TiN(111), with a full layer of O in the places of the next N, and H on one O in three, carrying the product of O-H* + Ru(tmm)(CO)3 → O-Ru(CO)3(tmm·H)*, reaction Ru(CO)3(tmm·H)* + H2 → RuH(CO)3(tmm·H)* + H* (with that H on an atom that held the fragment), 0.93 nm² cell, gas at 10 Pa by transition-state theory on optB88-vdW//r2SCAN+rVV10 (remark: not checked against measurements; from a constrained structure, not a true saddle; the precursor's own reaction is doubtful; the reference surface relaxed to a lower form; with estimated vibrations) → base-10 logarithm of the unimolecular rate constant from the adsorbed state in s⁻¹ at 250 °C 6.0
amorphous Al₂O₃ with 7.2 OH/nm², reaction [C2H5S2]* + MoCl5 → Cl* + [C2H5S2]MoCl4 at a full inhibitor layer of 1,2-ethanedithiol (bound by ethanedithiol + OH* → C2H5S2* + H2O; 2.7 per nm²), lateral cell area: 1.11 nm² by rev-vdW-DF2//r2SCAN+rVV10 (remark: not checked against measurements; an unconfirmed saddle; one patch of a glass that a learned potential made; the slab has a lower form) → transition-state energy referenced to the reactants at infinite separation -1.01 eV, surface reaction barrier starting from the adsorbed state 0.23 eV
bare Ru(0001), (cyclopentadienyl)tris(dimethylamido)hafnium adsorbed on a full inhibitor layer of (dimethylamino)dimethyl(octyl)silane (bound by SiMe2(nOct)(NMe2) → SiC12H28N* + ½ H2; 1.9 per nm²), less one molecule per cell,, 1.57 nm² cell by r2SCAN+rVV10 (remark: a better pose may have been missed; the inhibitors move aside, over an unknown barrier; the reference layer relaxed to a lower form) → d_min(H_molecule–Ru_surface) 2.38 Å, height of the precursor Hf atom above the topmost heavy atom of the undisturbed layer 0.4 Å, net Bader charge of the adsorbed molecule 0.00 e
Mo native oxide, modeled as a-MoO₃ with 4.1 OH/nm², H2O adsorbed on a full inhibitor layer of bis(dimethylamino)dimethylsilane (bound by SiMe2(NMe2)2 + H* → SiC4H12N* + C2H7N; 2.0 per nm²), supercell area 1.46 nm², p_gas = 10 Pa by transition-state theory on HSE06-D3(BJ)//r2SCAN+rVV10 (remark: r2SCAN+rVV10 missed its lab check on layers' densities and losses; one patch of a glass that a learned potential made) → log10 of the equilibrium site occupancy (fraction of sites) by the intact molecule at 250 °C, neglecting reactions -5.0
clean (111) facet of Cu, bis(ethylcyclopentadienyl)ruthenium adsorbed on a full inhibitor layer of 1-hexene (bound by BuCHCH2 → C6H11* + ½ H2; 2.7 per nm²), less one molecule per cell,, lateral cell area: 1.48 nm² by transition-state theory on rev-vdW-DF2//r2SCAN+rVV10 (remark: not checked against measurements; the inhibitors move aside, over an unknown barrier; with estimated vibrations) → Arrhenius activation energy Ea,des for desorption of the intact molecule, T = 250 °C 0.92 eV, log10 of the rate coefficient for molecular desorption in s⁻¹ at 150 °C 7.2, log10 of the rate coefficient for molecular desorption in s⁻¹ at 250 °C 9.3, log10 of the rate coefficient for molecular desorption in s⁻¹ at 350 °C 10.7
aminated monoclinic HfO2(001), with 3.8 bridging NH2 and 3.8 bridging OH per nm², reaction N-H* + Ru(tmm)(CO)3 → N-Ru(CO)3(tmm·H)* (Ru(tmm)(CO)3 = tricarbonyl(trimethylenemethane)ruthenium), 1.06 nm² cell by rev-vdW-DF2//r2SCAN+rVV10 (remark: not checked against measurements; the slab has a lower form) → E(adsorbed products) − E(separated reactants) 0.35 eV
disordered RuO2 layer on Ru(0001), with 3.8 OH per nm² (a model of ruthenium's native oxide), reaction O-H* + HfCpCl3 → O-Hf(C5H5)Cl2* + HCl (HfCpCl3 = trichloro(cyclopentadienyl)hafnium), 1.57 nm² cell by r2SCAN+rVV10 (remark: not checked against measurements; a structure isn't fully relaxed; one patch of a glass that a learned potential made; other bonds change too) → E(adsorbed products) − E(separated reactants) -0.69 eV, E_des of the gaseous product 0.04 eV
amorphous SiO₂ with 4.1 OH/nm², reaction O-[C3H9Si]* + Al(iBu)3 → O-Al(iBu)2* + [C3H9Si]iBu (Al(iBu)3 = triisobutylaluminium) at a full inhibitor layer of (dimethylamino)trimethylsilane (bound by SiMe3(NMe2) + H* → SiC3H9* + C2H7N; 2.8 per nm²), less one molecule per cell,, lateral cell area: 1.45 nm² by HSE06-D3(BJ)//r2SCAN+rVV10 (remark: not checked against measurements; includes a rearrangement of the surface; one patch of a glass that a learned potential made; the slab has a lower form) → E(adsorbed products) − E(separated reactants) -0.97 eV, reaction energy from the separated reactants to the separated products -1.08 eV
bare cubic TaN(100), distorted, MoO2Cl2 adsorbed on a full inhibitor layer of bis(dimethylamino)dimethylsilane (bound by SiMe2(NMe2)2 → SiC4H12N* + C2H6N*; 1.3 per nm²), less one molecule per cell,, 1.54 nm² cell by r2SCAN+rVV10 (remark: the ideal slab's distortion is peculiar to this cell) → d_min(Mo_molecule–N_surface) 2.06 Å, d_min(O_molecule–Ta_surface) 1.83 Å, height of the precursor Mo atom above the topmost heavy atom of the undisturbed layer -1.7 Å, net Bader charge of the adsorbed molecule -2.16 e
clean (110) facet of W, isopropoxodimethylaluminium adsorbed on a full inhibitor layer of aniline (bound by aniline → C6H6N* + ½ H2; 2.7 per nm²), less one molecule per cell,, lateral cell area: 1.48 nm² by r2SCAN+rVV10 (remark: not checked against measurements) → molecular adsorption energy (negative if bound) -2.18 eV
Mo(110), with half a layer of O in threefold hollows (2×1), reaction C4H9S* → C4H8 + S* + H* at a full inhibitor layer of butanethiol (bound by BuSH → C4H9S* + ½ H2; 5.0 per nm²), 1.82 nm² cell by transition-state theory on r2SCAN+rVV10 (remark: this method missed its lab check on layers' densities and losses; the loss may only thin the layer; with estimated vibrations) → log10 of the site-normalised net rate (s⁻¹) at 150 °C, parallel reactions not considered -3.2, log10 of the site-normalised net rate (s⁻¹) at 250 °C, parallel reactions not considered -0.1, log10 of the site-normalised net rate (s⁻¹) at 350 °C, parallel reactions not considered 2.0, log10 of the site-normalised net rate (s⁻¹) at 450 °C, parallel reactions not considered 3.5